DFT results

HfTiZnGa in I-4m2, (100) surface, 8.2 Å film by HSE06 hybrid DFT (remark: doubtful: it includes the strain energy of another functional's geometry) => surface formation energy 1.80 J/m^2
Pt3AuSb8 in R-3, (0001) face, 7.5 Å thick by GGA-PBEsol => surface formation energy 1.24 J/m^2
Al2BP2As in I-4m2, (1 0 0) face, 9.1 Å thick by HSE06 hybrid DFT (remark: doubtful: it includes the strain energy of another functional's geometry) => surface formation energy 0.82 J/m^2
PdNiSn in P21/m, (010) surface, 9.4 Å film by SG4 (remark: doubtful: it includes the strain energy of another functional's geometry) => surface formation energy 1.62 J/m^2
Ir4Ni in R-3m, (10-11) face, 4.6 Å thick by GGA-PBEsol => surface formation energy 3.09 J/m^2
SrIn2N2 in P63/mmc, (11-20) face, 7.0 Å thick by BEEF-vdW (remark: doubtful: it includes the strain energy of another functional's geometry) => surface formation energy 1.00 J/m^2
AlB2-type ZrB2 in P6/mmm, (10-11) face, 8.6 Å thick by GGA-PBEsol => surface formation energy 3.16 J/m^2
AgZn2AlSe4 in I-42m, (1 0 0) face, 14.4 Å thick by SevenNet-l3i5 (machine-learned potential) => surface formation energy 0.54 J/m^2
Co2Ni in I41/amd, (001) surface, 10.3 Å film by MEAM (force field) => surface formation energy 1.95 J/m^2
Nb3WMo6 in P21/m, (0 1 0) face, 8.9 Å thick by HSE12s (remark: doubtful: it includes the strain energy of another functional's geometry) => surface formation energy 3.14 J/m^2
KBiO2 in C2/c, (1 0 0) face, 12.8 Å thick by DFT-LDA => surface formation energy 0.72 J/m^2
YNbN2 in Pnma, (1 0 0) face, 8.4 Å thick by GGA-PBEsol => surface formation energy 2.80 J/m^2
TaIr in Pmma, (0 0 1) face, 9.6 Å thick by HSE12s (remark: doubtful: it includes the strain energy of another functional's geometry) => surface formation energy 2.49 J/m^2
Ti2Co in I4/mcm, (1 0 0) face, 8.7 Å thick by PET-MAD-S 1.6 (machine-learned potential) => surface formation energy 2.40 J/m^2
CaIrO4 in P21/c, (0 1 0) face, 10.3 Å thick by DFT-LDA (remark: doubtful: it includes the strain energy of another functional's geometry) => surface formation energy 1.38 J/m^2
Ti2Pt3Zn in C2/m, (1 0 0) face, 4.1 Å thick by MACE-MPA-0 (machine-learned potential) => surface formation energy 1.63 J/m^2
BaAgBi in P4/nmm, (1 0 0) face, 10.0 Å thick by DFT-LDA (remark: doubtful: it includes the strain energy of another functional's geometry) => surface formation energy 0.72 J/m^2
Sc6SiS5 in C2/m, (010) surface, 11.0 Å film by GGA-PBEsol => surface formation energy 1.16 J/m^2
LaYPdCu in F-43m, (1 1 0) face, 10.0 Å thick by r2SCAN meta-GGA => surface formation energy 0.84 J/m^2
HfTi4MoN6 in C2/m, (100) surface, 9.1 Å film by PET-OMAD-S (machine-learned potential) => surface formation energy 2.63 J/m^2
V2Pd3 in Cmcm, (0 0 1) face, 6.5 Å thick by MEAM (force field) => surface formation energy 1.98 J/m^2
BaSr2CaSb2O in I4mm, (1 0 0) face, 12.3 Å thick by MACE-MPA-0 (machine-learned potential) => surface formation energy 0.54 J/m^2
IrNi5 in P-62m, (10-10) surface, 3.8 Å film by HSE03 (remark: doubtful: it includes the strain energy of another functional's geometry) => surface formation energy 1.60 J/m^2
Hf6MnZn5 in Immm, (0 0 1) face, 20.5 Å thick by HSE06 hybrid DFT (remark: doubtful: it includes the strain energy of another functional's geometry) => surface formation energy 1.90 J/m^2